Calculated properties

According to r²SCAN, Lu2Sr3O5Te in No. 123 has a strong optical absorption onset E_onset at 10 μm⁻¹ of 4.062 eV, a R at 589 nm of 14.76 %, a refractive index n (λ = 589 nm) of 2.248, a k at 589 nm of 0.000, a refractive index n (λ = 193 nm) of 2.241 and a k at 193 nm of 1.596. At the HSE level, TlRbHgTe in F-43m shows a strong optical absorption onset E_onset at 10 μm⁻¹ of 1.933 eV, a R at 589 nm of 37.27 %, a refractive index n (λ = 589 nm) of 4.013, a k at 589 nm of 0.679, a refractive index n (λ = 193 nm) of 0.906 and a k at 193 nm of 1.727. According to r2SCAN0, KBaSb in P4/nmm has a strong optical absorption onset E_onset at 10 μm⁻¹ of 2.950 eV, a R at 589 nm of 20.07 %, a refractive index n (λ = 589 nm) of 2.623, a k at 589 nm of 0.000, a refractive index n (λ = 193 nm) of 0.865 and a k at 193 nm of 1.380. At the r²SCAN level, MgSr2Se3 in No. 71 shows a strong optical absorption onset E_onset at 10 μm⁻¹ of 3.645 eV, a R at 589 nm of 17.92 %, a refractive index n (λ = 589 nm) of 2.468, a k at 589 nm of 0.000, a refractive index n (λ = 193 nm) of 2.460 and a k at 193 nm of 1.806. According to HSE, NaAgGa2O4 in R-3m (1 + 1 superlattice) has a strong optical absorption onset E_onset at 10 μm⁻¹ of 4.406 eV, a R at 589 nm of 13.44 %, a refractive index n (λ = 589 nm) of 2.158, a k at 589 nm of 0.000, a refractive index n (λ = 193 nm) of 2.151 and a k at 193 nm of 1.421. According to evGW0@r2SCAN, PbNa2OTe in No. 123 has a strong optical absorption onset E_onset at 10 μm⁻¹ of 0.997 eV, a R at 589 nm of 38.03 %, a refractive index n (λ = 589 nm) of 3.850, a k at 589 nm of 1.153, a refractive index n (λ = 193 nm) of 1.625 and a k at 193 nm of 1.360. Measurements on BiVO4 (phase not stated) find a refractive index of 2.45 (at 670 nm, mean index). According to GGA-PBEsol, BiVO4 (bismuth vanadate) in No. 5 has a strong optical absorption onset E_onset at 10 μm⁻¹ of 3.312 eV, a R at 589 nm of 19.82 %, a refractive index n (λ = 589 nm) of 2.605, a k at 589 nm of 0.000, a refractive index n (λ = 193 nm) of 2.201 and a k at 193 nm of 1.992. At the HSE level, Ag2SrSe2 in No. 139 shows a strong optical absorption onset E_onset at 10 μm⁻¹ of 2.533 eV, a R at 589 nm of 25.68 %, a refractive index n (λ = 589 nm) of 3.030, a k at 589 nm of 0.257, a refractive index n (λ = 193 nm) of 2.078 and a k at 193 nm of 1.695. At the r²SCAN level, BiNbO4 (bismuth niobate) in No. 5 (using the BiVO4 cell parameters) shows a strong optical absorption onset E_onset at 10 μm⁻¹ of 4.602 eV, a R at 589 nm of 15.55 %, a refractive index n (λ = 589 nm) of 2.302, a k at 589 nm of 0.000, a refractive index n (λ = 193 nm) of 2.220 and a k at 193 nm of 1.359. According to CAM-B3LYP, Sc3RbCu2O6 in C2/m has a strong optical absorption onset E_onset at 10 μm⁻¹ of 7.958 eV, a R at 589 nm of 8.212 %, a refractive index n (λ = 589 nm) of 1.803, a k at 589 nm of 0.000, a refractive index n (λ = 193 nm) of 2.062 and a k at 193 nm of 0.000. According to TASK, Rb2NaScCl6 in Fm-3m (on the lattice of Rb2NaAlCl6) has a strong optical absorption onset E_onset at 10 μm⁻¹ of 5.472 eV, a R at 589 nm of 5.979 %, a refractive index n (λ = 589 nm) of 1.647, a k at 589 nm of 0.000, a refractive index n (λ = 193 nm) of 1.392 and a k at 193 nm of 0.419. At the r²SCAN level, HgRbLiTe in No. 216 shows a strong optical absorption onset E_onset at 10 μm⁻¹ of 2.370 eV, a R at 589 nm of 31.12 %, a refractive index n (λ = 589 nm) of 3.519, a k at 589 nm of 0.125, a refractive index n (λ = 193 nm) of 1.619 and a k at 193 nm of 1.424.